Computed values

r2SCAN meta-GGA predicts that La₃Ru₃Zn in P2₁/m has a formation enthalpy of -0.25 eV/atom.